Formula, Space group, Theory, Remark, Result
triclinic Ag5Au3S4, P1, r2SCAN, -, bulk modulus 30 GPa
monoclinic Pd4Cu3 (201) surface, C2/m, r2SCAN, -, work function Φ 5.0 eV
tetragonal Cd4BeTe5, I-4, r2SCAN, -, net magnetic moment μ 0.0 μ_B/atom
orthorhombic Sr3As4, Fdd2, r2SCAN, -, heat of formation -1.2 eV/atom
hexagonal ScAlCO, P63mc, Boltzmann equation in r2SCAN, -, "ratio of coherence conductivity κc to total lattice thermal conductivity κL at 300 K (BTE with the r2SCAN functional) 0.60 %; ratio of maximum to minimum directional lattice thermal conductivity at 300 K from the Boltzmann transport equation with the r2SCAN functional 1.17; lattice contribution to the thermal conductivity along the least conducting axis at 300 K, calculated by solving the BTE with the r²SCAN functional 23.79 W/(m·K); r2SCAN Boltzmann-equation mean phonon linewidth relative to frequency at 300 K 0.93 %; r2SCAN BTE lattice thermal conductivity at 300 K, averaged over x, y and z 26.41 W/(m·K); average lattice thermal conductivity at 300 K for a grain size of 20 nm (r2SCAN) 8.65 W/(m·K)"
rhombohedral Cd4ZnS5, R3m, HSE06, -, calculated band gap 2.2 eV
orthorhombic barium digermanate, Cmce, r2SCAN, -, r2SCAN Boltzmann-transport lattice thermal conductivity κl along the best-conducting direction at 300 K 6.70 W/(m·K)
orthorhombic CoOs3, Pmmm, "r2SCAN+DMFT at 600 K with a fixed double counting, paramagnetic, with an assumed rate for phonons", with mostly assumed scattering, dc resistivity ρ at T = 600 K (DMFT) 31 μΩ·cm; DMFT Seebeck coefficient at 600 K -4.9 μV K⁻¹